Calculated properties

isolated Pt adatom on W(100)
functional: transition-state theory on r2SCAN+rVV10
remark: this method missed its lab check on barriers; the slab's magnetism may be an artefact
rate constant k_hop(25 °C) per path, second easiest direction: 0.0015 s⁻¹
rate constant k_hop(100 °C) per path, second easiest direction: 1.6 s⁻¹
rate constant k_hop(250 °C) per path, second easiest direction: 4300 s⁻¹
rate constant k_hop(400 °C) per path, second easiest direction: 350000 s⁻¹